First-principles data

Formula, Symmetry, Theory, Remark, Energy of mixing from Zn7Se6Te and Zn7S6Te in the Imm2 structure [meV/atom]
S2 Se4 Te1 Zn7, Cm, PBEsol+D3(BJ), doubtful: it includes the strain energy of another functional's geometry, 1.639